transition state of the gas-phase reaction Si(CH3)3(N(CH3)2) + cyclo[OSiH2OSiH2] → Si(CH3)3(OSiH2OSiH2N(CH3)2), singlet path; second reactant: a molecular model of a siloxane ring of two Si; surface modeled: silica by ωB97X-D3(BJ) => magnitude of the imaginary vibrational frequency 116 cm-1, q_Hirshfeld (first reactant fragment) 0.18 e
H absorbed interstitially just under the Si-terminated TaSi2(10-12) surface, 1.0 H atoms/nm², most stable site up to 2.15 Å deep by rev-vdW-DF2 (remark: this method missed its lab check on pure metals) => hydrogen absorption energy E_abs referenced to gas-phase 1/2 H2 (negative values are exothermic) 0.55 eV, ΔE relative to on-surface H 0.89 eV